Calculated properties

crystal	system	theory	remark	electric quadrupole coupling constant C_Q of the O-17 nucleus [MHz]
amorphous ternary oxide containing indium and zinc in a mole ratio of 2 to 1	O atom (bonded to 3 In and 1 Zn at 2.00 to 2.21 Å), defect-free, melt-quenched sample 6	LAK on r2SCAN geometries	such values missed their lab check; a learned potential made the glass	3.09